Simulation summary

crystal & symmetry & case & method & remark & result \\
\hline
BaZnGa & Pnma & - & DFT (PBEsol) & - & near-Fermi-level density of states (DOS, window half-width ≈ 0.4 eV) 0.646 states/eV per atom \\
ZrVMn$_4$ & F$\bar{4}$3m & neutral Zr vacancy ($\mathrm{Vac_{Zr}}$), 24-atom supercell & r2SCAN meta-GGA & doubtful & near-Fermi-level density of states (DOS, window half-width ≈ 0.4 eV) 0.891 states/eV per atom; spin polarization near E$_F$ 19.69 %; M$_{tot}$ per cell 15.5 μ_B; max. atomic spin moment m$_s$ 1.968 μ_B \\
Ba$_3$NiRu$_2$Ir$_3$Sb$_5$As & P1 & - & r2SCAN+rVV10 & - & near-Fermi-level density of states (DOS, window half-width ≈ 0.4 eV) 0.562 states/eV per atom \\
Pt$_4$PdCu$_7$ & P$\bar{3}$m1 & - & SCAN & - & near-Fermi-level density of states (DOS, window half-width ≈ 0.4 eV) 0.381 states/eV per atom \\
Mg$_2$RuPt$_9$ & P4/mmm & - & HSE12s & - & near-Fermi-level density of states (DOS, window half-width ≈ 0.4 eV) 0.606 states/eV per atom \\
ScCo$_2$NiC & P4/mmm & neutral antisite C on the Ni sublattice ($\mathrm{C_{Ni}}$), 30-atom supercell & MGGAC & - & near-Fermi-level density of states (DOS, window half-width ≈ 0.4 eV) 0.595 states/eV per atom \\
Ba$_2$SrAu$_6$ & P$\bar{3}$1m & - & DFT (PBEsol) & doubtful: the average over energy may be far from the value at the Fermi level itself, and can even change the other way & near-Fermi-level density of states (DOS, window half-width ≈ 0.4 eV) 0.350 states/eV per atom \\
TaTi$_9$Rh$_6$ & Cm & pair in the far arrangement & TM & - & near-Fermi-level density of states (DOS, window half-width ≈ 0.4 eV) 0.857 states/eV per atom \\